| crystal | space group | case | method | remark | result |
|---|---|---|---|---|---|
| Pt2Au | Immm | - | r²SCAN | - | λe-ph 0.472; average distance an electron travels between collisions at 300 K 8.030 nm |
| IrPt2Pd | P4/mmm | on the lattice of CoPt2Pd | HSE06 | - | lowest zone-center optical phonon frequency (negative if imaginary) 78.69 cm⁻¹ |
| AlInAuAgS₂Se₂ | C2, #5 | - | MACE-MPA-0+D3(BJ) (machine-learned potential) | doubtful: the cell and its end members may not have kept one structure | formation energy referenced to the C2 phases of Au₂InAlS₂Se₂ and Ag₂InAlS₂Se₂ 7.700 meV/atom |
| SnHgCu₂S₄ | I4̄2m, #121 | -1% [110] uniaxial strain | PET-OMat-S (machine-learned potential) | - | cell volume per atom 21.8 Å³/atom |
| ordered Sn₁.₅Si₁.₅N₄ | R3̄m, #166 | - | HSE06+BSE | - | refractive index at λ = 589 nm from the Bethe–Salpeter equation 2.548 |
| LiLaO₂ | R3̄m, #166 | - | PBEsol | without LO-TO splitting | highest phonon wavenumber at q = 0 (without LO–TO splitting) 769 cm⁻¹ |
| AlGa₂B₂Sb₅ | R3m, #160 | - | r2SCAN+rVV10+SOC | - | calculated band gap 0.00 eV |
| Pb₂Cd₃ZnSr₂Si₂ | C2, #5 | - | PBEsol | - | cell volume per atom 24.7 Å³/atom |